{"compound": "free-standing (100) slab of tetragonal (P42/nmc) ZrO2 with 8 cation layers", "system": "orientation given for a 3.6 × 3.6 × 5.2 Å bulk cell, each surface carrying 3 adsorbed H2O per 37 Å²", "method": "r²SCAN+rVV10", "remark": "not checked against measurements", "surface stress along the cell's 5.20 Å edge (positive if tensile) [N/m]": -0.52, "surface stress perpendicular to the cell's 5.20 Å edge (positive if tensile) [N/m]": 3.08, "magnitude of the shear surface stress along the cell's 5.20 Å edge [N/m]": 0.51}